Crystal  Symmetry  System  Method  Remark  First plasmon energy E<sub>p</sub> (best-conducting or mean polarisation) [eV]
Nb<sub>2</sub>CSb  P6<sub>3</sub>/mmc  wavelength: 633, thickness: 10  r2SCAN, for the best-conducting or the mean polarisation  -  18.53
tetragonal CuZr<sub>2</sub>  -  -  r2SCAN, for the best-conducting or the mean polarisation  -  15.58
Rh<sub>2</sub>KP<sub>2</sub>  I4/mmm  wavelength: 633, thickness: 10  PBEsol, for the best-conducting or the mean polarisation  -  14.46
Mo<sub>2</sub>HfB<sub>3</sub>  Cmcm  -  r2SCAN, for the best-conducting or the mean polarisation  above a zero of ε1 at 1.23 eV that is too damped to count  23.89
CuMgGe  P4/nmm  -  r2SCAN, for the best-conducting or the mean polarisation  -  2.21
Au<sub>7</sub>Rb<sub>3</sub>  Cmmm  wavelength: 633, thickness: 10  PBEsol, for the best-conducting or the mean polarisation  -  1.51
Al<sub>14</sub>Ti<sub>2</sub>CaSi<sub>6</sub>  Fd-3m  wavelength: 555, thickness: 10  PBEsol, for the best-conducting or the mean polarisation  -  16.33
Th2PbN2  I4/mmm, tetragonal  wavelength: 633, thickness: 10  r2SCAN, for the best-conducting or the mean polarisation  -  1.79
GaCu<sub>2</sub>Sr  R-3m  wavelength: 497, thickness: 10  r2SCAN, for the best-conducting or the mean polarisation  -  3.21
ZnAu<sub>2</sub>Cs  R-3m  wavelength: 633, thickness: 10  r2SCAN+rVV10, for the best-conducting or the mean polarisation  -  6.47
TaSc<sub>3</sub>C<sub>2</sub>  R-3m  -  r2SCAN, for the best-conducting or the mean polarisation  above a zero of ε1 at 1.52 eV that is too damped to count  16.25
Pt<sub>2</sub>Mg<sub>2</sub>Sr  I4/mmm  -  r2SCAN, for the best-conducting or the mean polarisation  -  7.04
MgP  Fm-3m  -  r2SCAN, for the best-conducting or the mean polarisation  -  2.88
AcBaTe<sub>2</sub>F<sub>3</sub>  P4mm  -  r2SCAN+rVV10, for the best-conducting or the mean polarisation  -  3.12
C49 HfSi<sub>2</sub>  -  -  r2SCAN+rVV10, for the best-conducting or the mean polarisation  above a zero of ε1 at 0.91 eV that is too damped to count  19.09
UTc3C  Pm-3m  -  r2SCAN, for the best-conducting or the mean polarisation  above a zero of ε1 at 0.48 eV that is too damped to count  12.94
Y<sub>3</sub>C  C2/m  wavelength: 633, thickness: 10  r2SCAN+rVV10, for the best-conducting or the mean polarisation  -  12.57
BiPtLi<sub>2</sub>  F-43m  -  r2SCAN, for the best-conducting or the mean polarisation  -  12.83
LiNbSi2  I4/mmm  wavelength: 633, thickness: 10  r2SCAN, for the best-conducting or the mean polarisation  -  19.23
SnPd<sub>6</sub>Te<sub>2</sub>  I4mm  -  r2SCAN, for the best-conducting or the mean polarisation  above a zero of ε1 at 0.82 eV that is too damped to count  14.50
ThGaN  Cmcm  wavelength: 1064, thickness: 10  r2SCAN, for the best-conducting or the mean polarisation  -  1.82
OsV<sub>3</sub>Hf<sub>2</sub>  P6<sub>3</sub>/mmc  -  r2SCAN, for the best-conducting or the mean polarisation  -  19.98
Hf<sub>2</sub>B<sub>3</sub>Cl  P-3m1  -  r2SCAN+rVV10, for the best-conducting or the mean polarisation  -  22.87
Co<sub>2</sub>RbAs<sub>2</sub>  I4/mmm  -  r2SCAN, for the best-conducting or the mean polarisation  above a zero of ε1 at 0.91 eV that is too damped to count  11.07
Cu<sub>2</sub>BaAs<sub>2</sub>  I4/mmm  -  r2SCAN+rVV10, for the best-conducting or the mean polarisation  -  1.61
SnCdSr  Pnma  -  r2SCAN, for the best-conducting or the mean polarisation  -  10.70
MgZn2-type Cd<sub>2</sub>Ca  -  -  r2SCAN, for the best-conducting or the mean polarisation  -  8.96
Ac<sub>2</sub>CaTe<sub>7</sub>  Pmmn  -  r2SCAN+rVV10, for the best-conducting or the mean polarisation  -  2.41
GaZnCu<sub>2</sub>  Pnma  wavelength: 633, thickness: 10  r2SCAN, for the best-conducting or the mean polarisation  above a zero of ε1 at 1.83 eV that is too damped to count  14.84
Cu<sub>4</sub>KP<sub>2</sub>  R-3m  -  r2SCAN+rVV10, for the best-conducting or the mean polarisation  -  1.44
ZrP  Fm-3m  -  r2SCAN, for the best-conducting or the mean polarisation  above a zero of ε1 at 1.99 eV that is too damped to count  18.87
Cd<sub>3</sub>Mg<sub>14</sub>Sr<sub>2</sub>  R-3m  -  r2SCAN, for the best-conducting or the mean polarisation  -  10.11